First-principles data

LAK on r²SCAN geometries gives an O atom (bonded to 3 In; 2.98 Å from the defect) at an O vacancy holding one H (charge -1; as H on metal; the missing O was bonded to 3 In; nearest metals In at 2.0 Å, In at 2.6 Å, In at 2.9 Å, Zn at 3.1 Å and In at 3.6 Å) in low-density amorphous InGaZnO4 (4.75 g/cm³) (remark: such values missed their lab check; a learned potential made the glass; metals trap two of the electrons, and in HSE06 such forms are almost never as stable as charge +1) a ¹⁷O quadrupole coupling constant (C_Q) of 4.04 MHz.